First-principles data

Crystal & Case & Theory & Remark & Molecular adsorption energy (negative if bound) [eV] \\
\hline
bare Mo(110) slab & MoO2Cl2 adsorbed on a full inhibitor layer of C6H6 (bound by C6H6 → C6H5* + ½ H2; 2.6 per nm²), 1.54 nm² periodic slab model & r²SCAN+rVV10 & not checked against measurements; it binds more strongly between the inhibitors & -1.63 \\
amorphous SiO₂ with a methylated surface, used as a model of SiOCH, having 2.8 Si-CH₃ and 1.4 OH per square nanometer & tricarbonyl(trimethylenemethane)ruthenium adsorbed on a full inhibitor layer of HCOOH (bound by HCOOH + OH* → CHO2* + H2O; 1.4 per nm²), 1.45 nm² periodic slab model & rev-vdW-DF2//r²SCAN+rVV10 & not checked against measurements; one patch of a glass that a learned potential made; the slab may have a lower form & -0.42 \\
bare Ru(0001) & RuO4 adsorbed on a full inhibitor layer of N,N-dimethylaniline (bound by PhNMe2 → C8H10N* + ½ H2; 1.9 per nm²), less one molecule per cell,, 1.57 nm² cell & r²SCAN+rVV10 & not checked against measurements & -4.78 \\
amorphous TiO₂ with 4.1×10¹⁴ OH/cm² & tetrakis(dimethylamido)titanium adsorbed on a full inhibitor layer of bis(dimethylamino)dimethylsilane (bound by SiMe2(NMe2)2 + H* → SiC4H12N* + C2H7N; 2.0 per nm²), less one molecule per cell,, 1.46 nm² periodic slab model & optB88-vdW//r²SCAN+rVV10 & not checked against measurements; one patch of a glass that a learned potential made & -1.72 \\